Simulation summary

The initial uptake of bis(ethylcyclopentadienyl)ruthenium after the inhibitor (dimethylamino)trimethylsilane (100 Pa; a full layer wherever it stays) on clean Ru(0001) vs. AlN(0001) with 75% of the surface Al atoms terminated by NH2 and 25% by NH3 (precursor supplied at 10 Pa) was studied in transition-state theory on optB88-vdW//r²SCAN+rVV10 (no better than guessing on published processes) (remark: r2SCAN+rVV10 missed its lab check on sticking probabilities; first steps on ideal surfaces, not a film's selectivity; this approach missed its lab check on selectivity; uptake on AlN may be too low; uptake on Ru(0001) is rough), where its lg of the substrate-to-substrate uptake rate ratio, Ru(0001) divided by AlN, T = 150 °C equals 29.1, its lg of the substrate-to-substrate uptake rate ratio, Ru(0001) divided by AlN, T = 250 °C equals 23.3 and its lg of the substrate-to-substrate uptake rate ratio, Ru(0001) divided by AlN, T = 350 °C equals 19.4.